hybrid DFT (HSE06) gives the (001) surface of ordered CuAlTe₁.₅S₀.₅ (C2) (Te termination above Al, from the bulk band edges) a conduction band minimum below the vacuum level of 3.57 eV.